First-principles data

Crystal & Symmetry & Theory & Remark & Energy of mixing from MgSb2F8 and MgBi2F8 in the C2/m structure [meV/atom] \\
\hline
MgBiSbF$_{8}$ & Cm & HSE06+D3(BJ) & doubtful: the cell and its end members may not have kept one structure & 9.129 \\